First-principles data

| Compound | Case | Functional | Remark | E_seg relative to the slab center (negative favors segregation) [eV per Gd] |
|---|---|---|---|---|
| freestanding (110)-oriented rutile TiO2 (P42/mnm) film 6 cation layers thick | 2×1 supercell, non-passivated, 2 Gd_Ti and 1 V_O in each 38 Å² cell, dopants placed in the outermost cation layer | LDA on r2SCAN+rVV10 geometries | the same calculation in r2SCAN+rVV10 missed its lab check; includes a lasting rearrangement of the host | -0.471 |